| formula | case | method | remark | reaction enthalpy at 298 K [eV] |
|---|---|---|---|---|
| MoBr4(g) + 2 CH3CH(CH3)OH(g) → Mo(s) + 2 CH3C(CH3)O(g) + 4 HBr(g) | - | ωB97M(2) with measured sublimation enthalpies | the same calculation in ωB97M-V missed its lab check | 1.37 |
| reaction Ru(PF3)5(g) + 15 chd(g) → Ru(s) + 15 C6H6(g) + 5 PH3(g) + 15 HF(g) | chd: 1,3-cyclohexadiene | CCSD(T) with measured sublimation enthalpies | - | 5.78 |